Simulation summary

According to r²SCAN+U, VMg3O4 (No. 13) (at T = 600 K) has a lattice thermal conductivity within one 100 nm grain (a) of 8.0 W/(m K), a lattice thermal conductivity within one 100 nm grain (b) of 7.5 W/(m K) and a lattice thermal conductivity within one 100 nm grain (c) of 8.4 W/(m K).
At the r²SCAN+U level, LaMoO4 (Cmcm) (at 600 K) shows a median speed (heat carriers along the worst direction) of 1.8 km/s and a median lifetime (heat carriers along the worst direction) of 3.3 ps.